compound; space group; case; method; remark; result; lab value
cesium cobaltinitrite (Cs3Co(NO2)6); Fm-3; (111) face; HSE06, as a correction to r²SCAN+rVV10; about 1.6 eV more on a face of like energy; "ionization potential from the HSE06 hybrid functional 6.30 eV; E_vac − E_CBM (HSE06, most stable face) 1.74 eV"; -
(001)-oriented Sr3NiZn2 surface; Pnma; nonmagnetic calculation; r²SCAN+rVV10; -; γ_surf 0.69 J/m²; -
Sr3Ga3N5; P-1; -; r2SCAN; -; "calculated density 5.34 g/cm³; E_compound − E_competing phases -2 meV per atom; energy of cohesion 4.21 eV atom⁻¹"; density = 5.322 g/cm³ (triclinic, calculated from X-ray cell)
(0001)-oriented W6Fe7 μ phase surface; -; -; RPBE; on the W side of (0001); RPBE activation energy for H2O dissociation from the gas phase 0.00 eV; -